DFT results

Task: estimate the PBEsol result for a (010)-oriented TaNbAsP surface [Imm2] (8.5-Å-thick slab).
Answer: vacuum work function 4.68 eV